r2SCAN meta-GGA run on orthorhombic MnK2Se2(130) (space group #72) finished: γ_surf = 0.27 J/m2
r²SCAN+U run on monoclinic chromium(III) tetraphosphate(110) (space group #14) finished: γ_surf = 1.03 J/m2
r2SCAN meta-GGA run on tetragonal Zn2OSe(102) (space group #122) finished: γ_surf = 0.54 J/m2
r2SCAN meta-GGA run on monoclinic Pd2AsSe(110) (space group #14) finished: γ_surf = 0.54 J/m2
r2SCAN meta-GGA run on hexagonal Lu2NS(10-11) (space group #194) finished: γ_surf = 1.41 J/m2
r2SCAN meta-GGA run on hexagonal PdTiGe(10-11) (space group #189) finished: γ_surf = 1.70 J/m2
r2SCAN meta-GGA run on Cu2ZnSiTe2Se2 (space group C2), (30-1) surface finished: γ_surf = 0.41 J/m2
r2SCAN meta-GGA run on orthorhombic strontium orthosilicate(131) (space group #36) (remark: perhaps lowered by a distortion) finished: γ_surf = 0.04 J/m2
r²SCAN+rVV10 run on triclinic CsAs2Te4(101) (space group #1) finished: γ_surf = 0.21 J/m2
r2SCAN meta-GGA run on cubic PtNi4Mg(110) (space group #216) finished: γ_surf = 1.85 J/m2
r2SCAN meta-GGA run on orthorhombic InCa2N(041) (space group #63) finished: γ_surf = 0.83 J/m2
r2SCAN meta-GGA run on Al2AsP (space group P-4m2), (112) surface finished: γ_surf = 0.94 J/m2
r2SCAN meta-GGA run on hexagonal GaHf4C2(10-11) (space group #194) finished: γ_surf = 2.15 J/m2
r2SCAN meta-GGA run on cubic Cd7Ag(110) (space group #225) finished: γ_surf = 0.51 J/m2
r2SCAN meta-GGA run on Zr2Ni6Cu (space group C2/m), (100) surface, no spin finished: γ_surf = 2.30 J/m2
r2SCAN meta-GGA run on triclinic Ti3MgLa2Ca2O12(11-2) (space group #1) finished: γ_surf = 1.28 J/m2
r2SCAN meta-GGA run on tetragonal Sn3NiCa(100) (space group #107), non-spin-polarized finished: γ_surf = 0.59 J/m2
r2SCAN meta-GGA run on tetragonal MgAg2SiTe4(102) (space group #82) finished: γ_surf = 0.36 J/m2
r2SCAN meta-GGA run on cubic RuZnLaSrO6(311) (space group #216) (remark: perhaps lowered by a distortion) finished: γ_surf = 1.27 J/m2
r²SCAN+rVV10 run on AlICl2 (space group C2/m), (001) surface finished: γ_surf = 0.08 J/m2
r2SCAN meta-GGA run on trigonal Ti4La4BaO15(01-16) (space group #158) finished: γ_surf = 1.13 J/m2
r2SCAN meta-GGA run on monoclinic K2Sb4O11(20-1) (space group #12) finished: γ_surf = 0.75 J/m2
r2SCAN meta-GGA run on orthorhombic Ni2Th4C5(001) (space group #47), non-spin-polarized finished: γ_surf = 1.34 J/m2
r²SCAN+rVV10 run on CsCl-type AuSc(111) finished: γ_surf = 1.56 J/m2
r2SCAN meta-GGA run on KCa2LaF8 (space group P4/mmm), (212) surface finished: γ_surf = 0.55 J/m2
r2SCAN meta-GGA run on monoclinic Mg2Si2SbP3(11-1) (space group #5) finished: γ_surf = 0.75 J/m2
r²SCAN+rVV10 run on tetragonal Zn2TeS(102) (space group #122) finished: γ_surf = 0.52 J/m2
r²SCAN+rVV10 run on orthorhombic Nb2LaKO7(011) (space group #38) finished: γ_surf = 0.88 J/m2
r²SCAN+rVV10 run on hexagonal ZnSr2SbP(11-20) (space group #187) finished: γ_surf = 0.33 J/m2
r2SCAN meta-GGA run on RbNaCrO4 (space group P31c), (10-10) surface, no spin finished: γ_surf = 0.34 J/m2
r2SCAN meta-GGA run on orthorhombic SnIrLa3(103) (space group #62) finished: γ_surf = 0.81 J/m2
r²SCAN+rVV10 run on cubic HgRb2AsI6(100) (space group #225) finished: γ_surf = 0.19 J/m2